hexagonal calcium beryllium germanide CaBeGe in P6₃/mmc, No. 194 / DFT (PBEsol) / ρ_calc: 3.58 g/cm3 / electronic density of states at the Fermi level N(E_F): 0.26 per eV per atom
GeBrCl2 in P4/mmm / r2SCAN+rVV10 / magnetic moment per atom: 0.0 μB/atom
tetragonal sodium scandium arsenide Na₄ScAs in P4/nmm, No. 129 / DFT (r2SCAN) / ΔH_f: -0.5 eV atom⁻¹
rhombohedral SiSF₈ in R3m, No. 160 / rev-vdW-DF2 / average volume per atom: 18 Å3/atom
rhombohedral Ti₅ON₄ in R3̄m, No. 166, spin-orbit: if heavy / r2SCAN with the coupling to phonons / linear specific heat coefficient γ_el (r2SCAN, incl. any SOC correction): 26.19 mJ/(mol K²)
cubic intermetallic RhBi₃ in Im3̄, No. 204 / DFT (r2SCAN) / ρ_calc: 10.62 g/cm3 / formation energy with respect to competing phases: -11 meV per atom / cohesive energy: 3.25 eV atom⁻¹ / electronic density of states at the Fermi level N(E_F): 0.068 per eV per atom [observed: RhBi3 (β): density = 10.7 g/cm³ (metastable phase, pycnometric)]
trigonal ordered AgIn₀.₅Ga₀.₅O₂ in P3̄m1, No. 164 / DFT (r2SCAN) / ΔH_f: -1.3 eV atom⁻¹
rhombohedral beryllium hafnium oxide BeHfO₃ in R3̄c, No. 167, (011̄2)-oriented surface / DFT (r2SCAN) / IP: 7.7 eV